Simulation summary

MS-B86bl run on orthorhombic AsLa2O2PPdPt (Pmm2) (remark: doubtful: it includes the strain energy of another functional's geometry) finished: mixing energy relative to La2Pd2PAsO2 and La2Pt2PAsO2 in the P4mm structure = -9.961 meV per atom